Co native oxide surface model: wurtzite CoO(0001), 5.7 OH/nm², all bridging, reaction [C6H5N]H* + Ru(EtCp)2 → [C6H5N]Ru(EtCp)* + EtCpH (Ru(EtCp)2 = bis(ethylcyclopentadienyl)ruthenium) at a full inhibitor layer of aniline (bound by aniline + OH* → C6H6N* + H2O; 3.6 per nm²), A = 1.40 nm² per cell by rev-vdW-DF2//r2SCAN+rVV10 (remark: not checked against measurements; from a constrained structure, not a true saddle; this method nearly closes the oxide's gap) => transition-state energy relative to the separated reactants 4.86 eV, activation energy from the adsorbed state 5.47 eV
β-phase Si3N4 (0001) surface functionalized with NH2 at 6.0 groups/nm² and NH at 6.0 groups/nm², etch step (*N)2GeF2 + HF(g) + H2O(g) → (*N)GeF3···*NH + H2O(g) (HF adding across the Ge-N back bond, with H2O as the proton's relay; once the site has reacted with 1 HF; Ge in place of the reacting Si atom; the site also has a dative bond to *NH2), simulation cell of 1.50 nm² by RPBE//r2SCAN+rVV10 (remark: r2SCAN+rVV10 missed its lab check on barriers) => transition-state energy relative to the separated reactants 0.47 eV, reverse barrier from the adsorbed products 0.61 eV
amorphous HfO2 with 6.7 OH per nm², reaction O-H* + Hf(NMe2)4 → O-Hf(NMe2)3* + HNMe2 (Hf(NMe2)4 = tetrakis(dimethylamido)hafnium) at a full inhibitor layer of butanethiol (bound by BuSH + OH* → C4H9S* + H2O; 3.3 per nm²), less one molecule per cell,, 1.19 nm² cell by optB88-vdW//r2SCAN+rVV10 (remark: not checked against measurements; an unconfirmed saddle; one patch of a glass that a learned potential made) => transition-state energy relative to the separated reactants -1.25 eV, transition-state destabilization by the inhibitor (positive if raised), inhibited minus uninhibited surface at their respective best sites 0.77 eV
bare Ru(0001), reaction Ru(cymene)(chd) → C16H21Ru* + H* (by C-H scission; Ru(cymene)(chd) = (1,3-cyclohexadiene)(p-cymene)ruthenium) at a full inhibitor layer of aniline (bound by aniline → C6H6N* + ½ H2; 1.9 per nm²), 1.57 nm² cell by rev-vdW-DF2//r2SCAN+rVV10 (remark: not checked against measurements) => transition-state energy relative to the separated reactants 0.00 eV, activation energy from the adsorbed state 0.99 eV, transition-state destabilization by the inhibitor (positive if raised), inhibited minus uninhibited surface at their respective best sites 1.83 eV, energy of the adsorbed products relative to the separated reactants -0.54 eV
Si-rich a-SiN:H with 13 at.% H (Si52N56H16 model), reaction Si-N + H2O → Si-OH + H-N of one molecule with one Si-N bond, at one 1.75 Å bond picked for a low transition state, with the attacked Si bonded to 3 N and 1 Si, and the leaving N to 1 H and 2 Si at angles of 109° and 123° to the bond by r2SCAN on r2SCAN+rVV10 geometries (remark: barely checked against measurements; the glass is a bond-switching model; probably about 0.2 eV too low, to judge by coupled cluster on molecules; the attacked bond doesn't fully break) => ΔE‡ (relative to the separated gas molecule and glass) 0.20 eV, barrier height from the molecule's lowest-energy configuration adjacent to the bond 0.55 eV
amorphous GeSe2, reaction Se-Se + HF → Se-F + H-Se of one molecule with one Se-Se bond, lowest found in a search over such bonds by r2SCAN on r2SCAN+rVV10 geometries (remark: barely checked against measurements; a learned potential made the glass; probably about 0.2 eV too low, to judge by coupled cluster on molecules) => ΔE‡ (relative to the separated gas molecule and glass) 1.01 eV
amorphous SiO2 surface with an OH density of 4.1 nm⁻², reaction O-[C4H12NSi]* + TiCl4 → O-TiCl3* + [C4H12NSi]Cl at a full inhibitor layer of bis(dimethylamino)dimethylsilane (bound by SiMe2(NMe2)2 + H* → SiC4H12N* + C2H7N; 2.1 per nm²), A = 1.45 nm² per cell by rev-vdW-DF2//r2SCAN+rVV10 (remark: not checked against measurements; one patch of a glass that a learned potential made; the slab has a lower form) => transition-state energy relative to the separated reactants 1.17 eV, activation energy from the adsorbed state 1.56 eV, energy of the adsorbed products relative to the separated reactants 0.35 eV, overall reaction energy, separated reactants to separated products 0.05 eV
low-k organosilicate glass (SiCOH) with a 2:3 CH3:Si ratio (Si27C18O45H54 supercell), reaction Si-O + H2S → Si-SH + H-O of one molecule with one Si-O bond, attack at the Si of one SiO3C1 unit, 1.63 Å bond taken as typical, leaving O shared by 2 Si with a bridging angle of 148° by r2SCAN on r2SCAN+rVV10 geometries (remark: barely checked against measurements; the glass is a bond-switching model; probably about 0.2 eV too low, to judge by coupled cluster on molecules) => ΔE‡ (relative to the separated gas molecule and glass) 2.29 eV, barrier height from the molecule's lowest-energy configuration adjacent to the bond 2.02 eV
clean (110) surface of tungsten, reaction [S]* + HfCp2Me2 → Me* + [S]Hf(C5H5)2Me* (HfCp2Me2 = bis(cyclopentadienyl)dimethylhafnium) at a full inhibitor layer of butanethiol (bound by BuSH → C4H9* + S* + ½ H2; 2.7 per nm²), A = 1.48 nm² per cell by r2SCAN+rVV10 (remark: not checked against measurements; from a constrained structure, not a true saddle) => transition-state energy relative to the separated reactants 1.02 eV, activation energy from the adsorbed state 1.80 eV
P2O5-SiO2 glass with an atomic ratio Si:P of 8:1 (model composition Si32P4O74), reaction P-O + H2O → P-OH + H-O of one molecule with one P-O bond, lowest among the bonds of this kind examined by r2SCAN+rVV10 (remark: barely checked against measurements; the glass is a bond-switching model; probably about 0.2 eV too low, to judge by coupled cluster on molecules; a higher saddle may lie on the way; the H passes by way of another atom) => ΔE‡ (relative to the separated gas molecule and glass) 0.69 eV
clean (111) surface of copper, reaction [CH3S]* + Hf(NMe2)4 → NMe2* + [CH3S]Hf(NMe2)3 (Hf(NMe2)4 = tetrakis(dimethylamido)hafnium) at a full inhibitor layer of methanethiol (bound by MeSH → CH3S* + ½ H2; 6.1 per nm²), less one molecule per cell,, A = 1.48 nm² per cell by optB88-vdW//r2SCAN+rVV10 (remark: not checked against measurements) => transition-state energy relative to the separated reactants -0.02 eV, activation energy from the adsorbed state 0.62 eV, energy of the adsorbed products relative to the separated reactants -0.30 eV, overall reaction energy, separated reactants to separated products 1.00 eV
bare TiN(100), reaction [C2F3O2]* + MoCl5 → Cl* + [C2F3O2]MoCl4* at a full inhibitor layer of CF3COOH (bound by CF3COOH → C2O2F3* + ½ H2; 5.6 per nm²), 1.78 nm² cell by rev-vdW-DF2//r2SCAN+rVV10 (remark: not checked against measurements; from a constrained structure, not a true saddle) => transition-state energy relative to the separated reactants 4.04 eV, activation energy from the adsorbed state 4.33 eV
clean (0001) surface of cobalt, reaction Ru(C6H6)(chd) → C12H13Ru* + H* (by C-H scission; Ru(C6H6)(chd) = (benzene)(1,3-cyclohexadiene)ruthenium), A = 0.84 nm² per cell by r2SCAN+rVV10 (remark: this method missed its lab check on barriers; a higher saddle may lie on the way; crowded by its periodic images) => transition-state energy relative to the separated reactants -1.08 eV
organosilicate glass (SiCOH) with one methyl group to three Si (modelled as Si30C10O55H30), reaction Si-CH3 + HF → Si-F + CH4 of one molecule with one Si-CH3 bond, at one 1.84 Å bond picked for a low transition state, with the attacked Si bonded to 3 O and 1 C, and the leaving C to 3 H and 1 Si at angles of 110°, 111° and 112° to the bond by PBE0-D3(BJ) on r2SCAN+rVV10 geometries (remark: barely checked against measurements; the glass is a bond-switching model; probably about 0.2 eV too low, to judge by coupled cluster on molecules) => ΔE‡ (relative to the separated gas molecule and glass) 1.38 eV, barrier height from the molecule's lowest-energy configuration adjacent to the bond 1.73 eV
Cu2O(100) with 5.6 bridging OH per nm² (a model of copper's native oxide), reaction Ru(EtCp)2 → C14H17Ru* + H* (by C-H scission, and then H2O leaves to the gas; Ru(EtCp)2 = bis(ethylcyclopentadienyl)ruthenium) at a full inhibitor layer of ethanol (bound by EtOH + OH* → C2H5O* + H2O; 5.6 per nm²), less one molecule per cell,, 1.43 nm² cell by optB88-vdW//r2SCAN+rVV10 (remark: not checked against measurements; from a constrained structure, not a true saddle; the highest top is that of the by-product's leaving) => transition-state energy relative to the separated reactants 1.05 eV, activation energy from the adsorbed state 1.95 eV, energy of an earlier top, at which the bonds change (relative to the separated reactants) 0.80 eV
amorphous Al2O3 surface with an OH density of 7.2 nm⁻², reaction O-H* + MoCl5 → O-MoCl4* + HCl at a full inhibitor layer of trichloro(propyl)silane (bound by Si(nPr)Cl3 + H* → SiC3H7Cl2* + HCl; 2.7 per nm²), less one molecule per cell,, A = 1.11 nm² per cell by rev-vdW-DF2//r2SCAN+rVV10 (remark: not checked against measurements; one patch of a glass that a learned potential made; the slab has a lower form) => transition-state energy relative to the separated reactants -0.10 eV, activation energy from the adsorbed state 1.06 eV, transition-state destabilization by the inhibitor (positive if raised), inhibited minus uninhibited surface at their respective best sites 0.91 eV, energy of the adsorbed products relative to the separated reactants -0.76 eV, overall reaction energy, separated reactants to separated products -0.77 eV
clean (110) surface of molybdenum, reaction Mo(CO)6 → Mo(CO)6* (between the inhibitors) at a full inhibitor layer of 2,2,6,6-tetramethyl-3,5-heptanedione (enol) (bound by Hthd → C11H19O2* + ½ H2; 1.3 per nm²), A = 1.54 nm² per cell by rev-vdW-DF2//r2SCAN+rVV10 (remark: not checked against measurements; the top may be a constrained point on the way into the layer) => transition-state energy relative to the separated reactants -0.17 eV, activation energy from the adsorbed state 0.17 eV
MgAl2O4 with an amorphous structure, reaction Al-O + H2O → Al-OH + H-O of one molecule with one Al-O bond, lowest among the bonds of this kind examined by rev-vdW-DF2 on r2SCAN+rVV10 geometries (remark: barely checked against measurements; a learned potential made the glass; probably about 0.2 eV too low, to judge by coupled cluster on molecules; the search is unsure in glasses with a metal; the molecule may have easier ways to react) => ΔE‡ (relative to the separated gas molecule and glass) 0.00 eV
amorphous Ta2O5 surface with an OH density of 4.7 nm⁻², reaction O-H* + MoO2Cl2 → O-MoO2Cl* + HCl, A = 1.27 nm² per cell by HSE06-D3(BJ)//r2SCAN+rVV10 (remark: r2SCAN+rVV10 missed its lab check on barriers; a higher saddle may lie on the way; a lower path may exist; a proton moves first, over the path's highest saddle; one patch of a glass that a learned potential made; other bonds change too; the slab has a lower form) => transition-state energy (relative to the separated reactants, after a proton's move) -1.38 eV
organosilicate glass (SiCOH) with CH2 as a quarter of its bridges (modelled as Si32C16O48H32), reaction Si-C + NH3 → Si-NH2 + H-C of one molecule with one Si-C bond, at one 1.88 Å bond picked for a low transition state, with the attacked Si bonded to 1 O and 3 C, and the leaving C to 2 H and 2 Si at angles of 103°, 112° and 120° to the bond by rev-vdW-DF2 on r2SCAN+rVV10 geometries (remark: barely checked against measurements; the glass is a bond-switching model; probably about 0.2 eV too low, to judge by coupled cluster on molecules) => ΔE‡ (relative to the separated gas molecule and glass) 1.51 eV, barrier height from the molecule's lowest-energy configuration adjacent to the bond 0.73 eV
amorphous TiO2 surface with an OH density of 4.1 nm⁻², reaction O-H* + Hf(NMe2)4 → O-Hf(NMe2)3* + HNMe2 (Hf(NMe2)4 = tetrakis(dimethylamido)hafnium) at a full inhibitor layer of butylphosphonic acid (bound by BuPO3H2 + OH* → PC4H10O3* + H2O; 3.4 per nm²), A = 1.46 nm² per cell by r2SCAN+rVV10 (remark: not checked against measurements; from a constrained structure, not a true saddle; one patch of a glass that a learned potential made) => transition-state energy relative to the separated reactants 5.02 eV, activation energy from the adsorbed state 6.04 eV, transition-state destabilization by the inhibitor (positive if raised), inhibited minus uninhibited surface at their respective best sites 7.21 eV
hydrogenated amorphous silicon-carbon alloy (a-SiC:H) with 42 at.% H (model composition Si40C44H60), reaction Si-C + H2O → Si-OH + H-C of one molecule with one Si-C bond, lowest among the bonds of this kind examined by rev-vdW-DF2 on r2SCAN+rVV10 geometries (remark: barely checked against measurements; the glass is a bond-switching model; probably about 0.2 eV too low, to judge by coupled cluster on molecules) => ΔE‡ (relative to the separated gas molecule and glass) 1.10 eV